Calculated properties

MgTiIrGa (space group F-43m), (110) surface, 10.9 Å film
functional: DFT (PBEsol)
surface energy: 1.8 J/m2

Fe₅C₂ (001) surface (space group C2/c, no. 15), 4.9 Å film
functional: hybrid DFT (HSE06)
net moment: 1.8 μB/atom

Ni₆CoTi (space group P4/mmm, no. 123)
functional: PBEsol+DMFT
largest lasting moment of a d shell in the paramagnet: 1.489 μB
largest instantaneous moment of a d shell: 1.812 μB

BaTa2Se2S4 (space group Cm)
functional: DFT (r2SCAN)
hole mass (harmonic mean over directions): 0.549 m_e